* interstitial C near the interface of nitrided SiO2 on 4H-SiC(11-20), 0.9 Å into the amorphous SiO2 from interface 2, bonded to 1 N at charge +2, bonded to 1 H + 1 O + 2 Si at charge -2: HSE (remark: one site in one model; one charge is only metastable; this method missed its lab check) Fermi level above the 4H-SiC VBM at which charge states +2 and +1 have equal formation energy -0.03 eV, (+2/+1) level below E_C of 4H-SiC 3.16 eV, E(+2/+1) − E_V, with E_V of amorphous SiO₂ 2.57 eV, E_C − E_t (+2/+1, a-SiO₂) 4.91 eV